MoPd$_6$Ag (space group P4/mmm, #123) | DFT-r2SCAN | volume: 15.1 Å³/atom
Sc$_4$AuSbO (space group Cmcm, #63) | DFT-r2SCAN | volume: 19.3 Å³/atom
Mg$_2$Pd$_3$Pt$_3$ (space group Pmmm, #47) | DFT-r2SCAN | colour CIELAB (L*): 83 | colour CIELAB (a*): -1 | colour CIELAB (b*): 1 | colour CIELAB (C*): 2
YCuSi (space group P4/nmm, #129) | DFT-HSE06 | calculated band gap: 0.00 eV
Mg$_3$Au$_3$Ga$_8$ (space group Immm, #71) | DFT-r2SCAN | nearest neighbours (Ga–Ga): 2.47 Å | nearest neighbours (Au–Ga): 2.64 Å | nearest neighbours (Mg–Au): 2.95 Å | nearest neighbours (Mg–Ga): 3.06 Å
W2CoRh5 (space group Amm2) | DFT-r2SCAN | mean Bader basin volume (W): 13.2 Å³ | mean Bader basin volume (Co): 10.8 Å³ | mean Bader basin volume (Rh): 14.5 Å³
ScFe$_2$Pd$_9$ (space group P4/mmm, #123) | DFT-r2SCAN | mean Bader charge (Sc): 1.66 e | mean Bader charge (Fe): 0.84 e | mean Bader charge (Pd): -0.37 e
Pb$_4$GdSb$_3$O$_{13}$ (space group R3m, #160), Mössbauer signal from 155Gd nuclei | DFT-r2SCAN | isomer shift against a source in SmPd3 (Gd): 0.44 mm/s | quadrupole coupling (Gd): 5.31 mm/s | field gradient Vzz (Gd): 12.1 ×10²¹ V/m² | field gradient's asymmetry (Gd): 0.00
PtSn$_2$ (space group P2$_1$/c, #14) | DFT-r2SCAN | electrons per atom (filled shells, Pt 5d): 9.0 | band centre from the Fermi level (filled shells, Pt 5d): -3.66 eV | electrons per atom (filled shells, Sn 5s): 1.5 | band centre from the Fermi level (filled shells, Sn 5s): -7.07 eV | electrons per atom (filled shells, Sn 5p): 2.4 | band centre from the Fermi level (filled shells, Sn 5p): -3.13 eV
Ca$_2$Ag$_3$Cl$_8$ (space group C2/m, #12) | r²SCAN+rVV10 | mean Bader charge (Ag): 0.72 e | mean Bader charge (Ca): 1.59 e | mean Bader charge (Cl): -0.67 e
CaRhAl (space group Pnma) | DFT-r2SCAN | width of hyperbolic range: 0.00 eV | mean interband ε2 from 800 to 2500 nm: 36
Zr$_5$Al$_3$ (space group P6$_3$/mcm, #193) | DFT-r2SCAN | nearest neighbours (Zr–Zr): 2.78 Å | nearest neighbours (Zr–Al): 2.85 Å